Calculated properties

- ReSTe (R3m), (0001) biaxial strain, ε = +1%: r2SCAN+D3(BJ) cell length a 3.312 Å, cell parameter along the c axis 19.73 Å, crystal density 9.196 g/cm³, nearest-neighbor distance averaged over all atoms 2.495 Å, shortest bond length from Re to its first coordination sphere 2.363 Å, distance from rhenium to the furthest atom in its first coordination sphere 2.363 Å
- TiWRu2 (P4/mmm): PET-MAD-S 1.6 (machine-learned potential) ΔE_f -0.33 eV/atom
- Cu3TaTe3Se (R3m), +2.4% biaxial strain in the (10-10) plane: DFT-PBEsol (remark: doubtful) average in-plane stress (σ_xx + σ_yy)/2 (tensile > 0) 1.702 GPa
- W2Mo2S7Se (P3m1): DFT (LDA) (remark: doubtful: it includes the strain energy of another functional's geometry) ΔE_f -1.00 eV/atom
- ordered In₀.₅Ga₀.₅Se₀.₅Te₀.₅ (R3m): MACE-MPA-0+D3(BJ) (machine-learned potential) bulk modulus B_0 30 GPa
- GeWTe₃, 2D form, using the GeCrTe₃ cell parameters: HSEsol (remark: doubtful: the step to a band edge, which was taken from another method's bands, may not hold here) computed smallest valence-to-conduction band gap at the same k-point 0.305 eV
- B4Si (R-3m): DFT (LDA) (remark: doubtful) DOS near E_F (about ±0.4 eV) 0.056 states/eV per atom
- Zn₂As₂O₇ (zinc pyroarsenate) (C2/m), using the Zn₂V₂O₇ cell parameters: DFT-PBE nearest-neighbor distance averaged over all atoms 1.772 Å, average distance from the As site to its 4 nearest neighbors 1.729 Å
- SbInSe₂Te (R3m): PBE+D3(BJ) (remark: without LO-TO splitting) highest optical phonon frequency at Γ 186 1/cm
- HfSnGeSi₃N₈ (Pm), under 1.5 GPa pressure: WC electron effective mass 0.38 m₀
- Ru₂NiAl₃ (Pmmm), +0.75% axial strain in the [100] direction: PET-MAD-S 1.6 (machine-learned potential) strain energy per atom 0.509 meV per atom, applied uniaxial stress (σ > 0 for tension) 1.699 GPa
- ordered CaZr₀.₅Ti₀.₅O₃ (P4/mmm): SevenNet-l3i5 (machine-learned potential) stiffness matrix element C44 69.11 GPa